| Crystal | System | Theory | Remark | Transition level (1+/1-) below Ec [eV] |
|---|---|---|---|---|
| F_O in low-density a-InGaZnO4 (5.53 g/cm³) | first coordination shell of the O site before defect formation: Zn 2.07 Å, In 2.09 Å, In 2.15 Å, Zn 2.17 Å | DD-PBE0 | a learned potential made the glass; not checked against measurements; one site in one model; includes a lasting rearrangement of the glass | -0.14 |